Within r2SCANh, LiAg7Hf4(PO4)8 [P1] is found to have a cell volume per atom of 14.0 A^3/atom.
Within the study of a defect (r2SCAN+rVV10, against HSE06's band edges), Li_i in cubic ordered ZnTe0.75Se0.25 [P-43m] is found to have a defect formation energy E_f (E_F at midgap, most favorable chemical potentials) of 0.48 eV and an interstitial formation energy at mid-gap (elemental reference) of -0.82 eV.
The (100) surface of Ca3As4 [Fdd2] was studied in r2SCAN+rVV10 (remark: perhaps lowered by a distortion), where its E_surf equals 0.73 J/m^2.
orthorhombic Cd2MgSe2S [Cmc21] was studied in r2SCAN+rVV10, without spin-orbit coupling, at 300 K, where its DOS effective mass of electrons m_de equals 0.18 mₑ and its hole DOS mass equals 1.67 mₑ.